Computed values

According to r2SCAN-D4/SMD//B3LYP-D4, the splitting of the B–O bond of B(OH)₂-OSi(OH)₃ (a molecular model of borosilicate glass) on reaction with HCl in water (microsolvated by 3 additional H2O, c(preassociated etchant) = 1 mol/L, associative path) (remark: this method missed its lab check) has a Gibbs energy of activation at 25 °C taken as the largest increase from the reactants or any preceding minimum of 95.4 kJ mol⁻¹ and a per-bond log10 TST rate (rate in s⁻¹) for 1 M preassociated etchant at T = 25 °C of -3.9. According to r2SCAN, Si-site As complexed with O-site N in alpha-quartz silica [P3₂21] (ground-state structure at each charge state q) (remark: the supercell may bias an open shell's anisotropy; not checked against measurements) has a lowest eigenvalue of the elastic dipole tensor in charge state +1, with the Fermi level at the VBM (positive for lattice expansion) of -2.1 eV, an intermediate principal component of the defect elastic dipole in charge state +1, Fermi energy at the valence-band maximum, positive for a defect that expands the host of -0.8 eV and a largest principal value of the elastic dipole tensor in charge state +1 with the Fermi level at the VBM (positive for lattice expansion) of 0.8 eV. According to PBEsol + dilute-defect thermodynamics, tetragonal dihafnium silicide [I4/mcm] (Si excess of 0.2 at.%) (remark: the same calculation in r2SCAN missed its lab check on diffusion in compounds; a lower path may exist) has an effective activation energy for Si-vacancy-mediated diffusion in the basal plane at 300 °C (formation + migration) of 10.67 eV, an apparent basal-plane diffusion activation energy at 300 °C, Hf antisite–vacancy complex mechanism, formation plus migration of 15.27 eV, an apparent basal-plane diffusion activation energy at 300 °C, Si antisite–vacancy complex mechanism, formation plus migration of 5.00 eV, an effective activation energy for divacancy-mediated diffusion in the basal plane at 300 °C (formation + migration) of 8.40 eV, a basal-plane apparent activation energy for diffusion by the Hf interstitial mechanism at 300 °C, formation plus migration of 8.03 eV and a basal-plane apparent activation energy for diffusion by the Si interstitial mechanism at 300 °C, formation plus migration of 4.41 eV. At the r2SCAN on r2SCAN+rVV10 geometries level, a C atom (in C6H15HfN2; bonded to 3 H and N; one of 2 alike) of the adsorbed product of the step O-Hf(NEtMe)3* → O-Hf(NEtMe)(NMeCHMe)* + HNEtMe (earlier: Hf(NEtMe)4 binds at O-H and loses NEtMe as HNEtMe) on surface-hydroxylated m-HfO₂(1̄11) (2.3 OH_t and 2.3 OH_br per nm²) (adsorbate coverage of 0.76 per nm²) (remark: the product may have lower forms) shows an atoms-in-molecules (AIM) charge on C in the ground state of 0.34 e, a net Bader charge of the core-ionized carbon atom, core-hole charge included of -0.78 e, a ΔN_Bader of the adsorbate (core-hole state minus ground state, overestimates charge transfer) of 0.16 and a range of initial-state C 1s core-level shifts among like atoms (max − min) of 0.08 eV. According to r2SCAN+rVV10, Ca-Zr codoped zincblende AlN with 4.17% and 4.17% of the cations replaced, respectively (cell and ions relaxed to zero stress, single Al₄₄Ca₂Zr₂N₄₈ SQS cell) (remark: not checked against measurements) has a lattice parameter a of 4.426 Å. According to r2SCAN with HSE06 band edges, the Ag interstitial in CuAu-ordered Ga₀.₅Al₀.₅As (chemically ordered alloy) (remark: a lower state may be missing; the guest may have taken a host atom's site; less sure for a partly filled d or f shell) has a (+/−) charge transition level above the VBM of 1.50 eV and a (+/−) charge transition level below the CBM of 0.34 eV. According to PBEsol, interstitial H at the NiAl(110)/Ta-terminated WC-type TaN(0001) interface (Γ = 1/1.51 atoms/nm², 13:20 interface supercell, twisted by 16.1°, TaN lattice strained 1.5% and -0.6%) (remark: not checked against measurements; an idealized interface, with no sites tried inside the TaN) has an E_seg at the most stable site, relative to a bulk NiAl interstitial site (negative = bound) of -0.83 eV. At the transition-state theory on HSE06//r2SCAN+rVV10 level, a single Si adatom on Si(111), with one H on each top Si atom (remark: the same calculation in r2SCAN+rVV10 missed its lab check on barriers; it has partly or wholly broken a bond of the surface; the prefactor is assumed, and may be tenfold off) shows a rate constant k_hop(25 °C) per path, easiest direction of 8.3e-10 s⁻¹, a rate constant k_hop(100 °C) per path, easiest direction of 2.6e-05 s⁻¹, a rate constant k_hop(250 °C) per path, easiest direction of 3.7 s⁻¹ and a rate constant k_hop(400 °C) per path, easiest direction of 2900 s⁻¹. According to r2SCAN, a C self-interstitial complexed with the H interstitial in diamond (carbon) (charge -1, Cs symmetry, local vibrational mode: the 6th highest of 7 found about its light atoms, an asymmetric C-C-C stretch) has a fraction of the mode's kinetic energy localized on the defect's C atom of 0.52, an E_kin(atom)/E_kin(mode) for C at 1.44 Å from the defect's C (higher ratio of 2 such atoms) of 0.22, a fraction of the mode's kinetic energy on a C atom 1.44 Å from the defect C (smaller fraction of 2 such atoms) of 0.20 and an angle between ⟨110⟩ and the displacement of the defect C atom of 1 deg. According to a mean-field microkinetic model on r2SCAN+rVV10//rev-vdW-DF2 (worse than guessing on published processes), Mo-on-Mo(321) thermal ALD (Mo(C5H5)2H2 → O₃ → H₂) (doses: 10 Pa for 2 s then 100 Pa for 10 s then 100 Pa for 10 s, with 5 s purges) (remark: this model missed its lab check; every site acts as a step edge in the model; the precursor already loosens a ligand as it lands; the model has no sink for the precursor's carbon, so any that stays limits growth; saturation is unsure, as dense layers rebuild the surface; self-limited growth) has a net growth per cycle of molybdenum at a deposition temperature of 400 °C of 1.9 atoms/nm². At the r2SCAN with HSE06 band edges level, O-site H in zircon-type hafnium silicate (remark: the carriers may be the host's own; this method missed its lab check on levels) shows a zero-phonon line for hole capture in charge state -1 of 5.19 eV, a lattice reorganization energy λ (h⁺ capture, initial q = -1) of 1.82 eV, an average phonon energy for hole capture in charge state -1 of 69 meV, a classical barrier for nonradiative hole capture in charge state -1 of 1.55 eV and a full width at half maximum of the emission band at 300 K for hole capture at charge -1 of 0.90 eV. At the r2SCAN+rVV10//rev-vdW-DF2 level, AlH₂Cl/Ru(0001) (remark: the same calculation in rev-vdW-DF2 missed its lab check on binding energies) shows a harmonic-oscillator adsorption free energy at 10 Pa, 200 °C of -2.84 eV, a harmonic-oscillator adsorption free energy at 10 Pa, 300 °C of -2.59 eV and a harmonic-oscillator adsorption free energy at 10 Pa, 400 °C of -2.34 eV. According to RPBE//rev-vdW-DF2, the elementary step SiH₃OC(CH₃)(CHC(CH₃)(O))* → SiH₂OC(CH₃)(CHC(CH₃)(O))* + H* over the Si-terminated CoSi₂(111) slab (remark: a lower, chelated state may have been missed; the saddle is mainly another motion than the bond's breaking; the reactant is unbound in this method, so this means little) has a reaction barrier measured from the adsorbed reactant of 0.34 eV. According to scalar-relativistic ωB97M-V, a free pair of neutral strontium and cadmium atoms (lowest-energy state found, with respect to the isolated atoms) (remark: not checked against measurements) has a potential energy of interaction with the atoms 0.7 Å apart of 919.9 eV, a potential energy of interaction with the atoms 0.8 Å apart of 557.3 eV, a potential energy of interaction with the atoms 0.9 Å apart of 340.0 eV, a potential energy of interaction with the atoms 1 Å apart of 213.9 eV, a potential energy of interaction with the atoms 1.1 Å apart of 139.2 eV and a potential energy of interaction with the atoms 1.2 Å apart of 93.12 eV. At the RPBE//rev-vdW-DF2 level, Ni/Si-terminated NiSi(111) with adsorbed CH₃C(CH₂)NC(CH₂)N (remark: the same calculation in rev-vdW-DF2 missed its lab check) shows a formation energy relative to CH₄(g), NH₃(g) and H₂(g) of 6.88 eV. According to r2SCAN, an In atom (bonded to 5 O; to 6 O without the defect; 2.12 Å from the defect) at an O vacancy (charge +2; the missing O was bonded to 1 In, 1 Ga and 1 Zn; nearest metals Zn at 1.7 Å, In at 2.1 Å, Ga at 2.9 Å, Zn at 3.2 Å and Zn at 3.5 Å) in amorphous InGaZnO4 (cooled at 270 K/ps) (remark: not checked against measurements; a learned potential made the glass; includes a lasting rearrangement of the glass; without the cell's charged background, about 0.2 eV higher per unit of positive charge; with the core hole its sign may differ) has a ΔEB(In 1s, initial state) with respect to the pristine-film In average of 0.45 eV and an initial-state In 1s core-level binding energy shift relative to the same atom in the defect-free structure of 1.01 eV. At the PBEsol level, Sn solute substituting for Rh at the edge dislocation with Burgers vector 1/2⟨110⟩ in cubic rhodium [Fm3̄m] (Burgers vector b = 1/2⟨110⟩, ξ = ⟨112⟩, glide on (111), linear defect density of 1 per 9.3 Å) shows a Sn nearest-neighbour distance in bulk of 2.72 Å and a q_Löwdin(Sn), bulk of -0.22 e. At the r2SCAN-D4//ωB97X-D3(BJ) level, the gas-phase dissociative electron attachment e⁻ + ICl → I + Cl⁻ (remark: not checked against measurements) shows a reaction threshold energy from thermochemistry at 0 K of -1.47 eV. At the a collision-limit estimate on r2SCAN-D4//PBE0-D3(BJ) level, the gas-phase reaction Ru(CO)4(NCMe) → Ru(CO)3(NCMe) + CO (NCMe: acetonitrile) (remark: not checked against measurements) shows an upper-limit estimate of log10(k∞ / s⁻¹) at T = 200 °C of 4.6, an upper-limit estimate of log10(k∞ / s⁻¹) at T = 300 °C of 7.0 and an upper-limit estimate of log10(k∞ / s⁻¹) at T = 400 °C of 8.7. According to PBEsol, Mg-doped polar orthorhombic Hf₀.₅Zr₀.₅O₂ (Pca2₁) with Mg on 6.25% of cation sites and charge-compensating vacancies on 3.12% of O sites (σ = 0, Hf₁₅Zr₁₅Mg₂O₆₂ SQS (one configuration), homogeneous P reversal through Pbcm, O anions traversing the metal planes) (remark: not checked against measurements) has an activation barrier for ferroelectric switching of 155.4 meV per formula unit, an energy offset of the reversed-polarization state from the starting state, without dopant migration of 17.3 meV per formula unit and a ferroelectric polarization Ps along c, half of the total reversal 2P_s of 68.9 μC/cm2. According to r2SCAN, a Ga atom (bonded to 5 O and 1 H; to 6 O without the defect; 1.99 Å from the defect) at an O vacancy holding one H (charge +1; as H on metal; the missing O was bonded to 3 Ga; nearest metals Ga at 1.8 Å, Ga at 2.0 Å, Ga at 2.1 Å, Ga at 2.8 Å and Ga at 3.4 Å) in amorphous oxide with a metal composition of In:Ga:Zn = 1:4:1 (remark: such values missed their lab check; a learned potential made the glass) has a ⁷¹Ga quadrupolar coupling constant C_Q of 16.3 MHz and a quadrupolar asymmetry parameter ηQ of 0.78. According to ωB97X-D3(BJ), the gas-phase reaction CoCp(CO) + Si(NH2)(OSiH3)3 → CoH(NHSi(OSiH3)3)Cp(CO) (second reactant: a molecular model of an amino group on oxide; surface modeled: silicon oxynitride) has a ΔS of reaction at 1 bar and 298 K of -232.4 J/(mol K) and a reaction zero-point energy change ΔE_ZPE of 3.4 kJ mol⁻¹. At the HSE06 on r2SCAN geometries level, an In atom (bonded to 7 O; to 6 O without the defect; 2.81 Å from the defect) at interstitial H (charge -1; as a hydroxyl; nearest metals Zn at 2.4 Å, In at 2.7 Å, In at 2.8 Å, Ga at 2.9 Å and In at 3.1 Å) in amorphous oxide with a metal composition of In:Ga:Zn = 2:2:1 (remark: such values missed their lab check, which had only other elements; a learned potential made the glass; metals trap two of the electrons, and in HSE06 such forms are almost never as stable as charge +1) shows a C_Q (e²qQ/h) of ¹¹⁵In of 166 MHz. According to r2SCAN, an O vacancy in amorphous In-Ga-Zn oxide (In:Ga:Zn = 1:1:4) (mean over samples) (remark: a learned potential made the glass; not checked against measurements; the RPA puts such levels lower in energy) has an E_CBM − ε(+2/0), each charge state in its own ground-state site of -0.34 eV.